bare non-crystalline InGaZnO4, Cl atom (bonded to Cl, and to O of the surface) of intact adsorbed Cl2, coverage 0.86 per nm² by r2SCAN+rVV10 (remark: one small patch, and a learned potential made the glass; partly dissociated, with a bond stretched by over 18%; at best metastable, as a reacted form is lower) -> internuclear distance of the chlorine-chlorine bond 2.37 Å, distance from adsorbate Cl to the bonded surface O atom 1.96 Å, vertical position with respect to the top non-H surface atom prior to adsorption 0.4 Å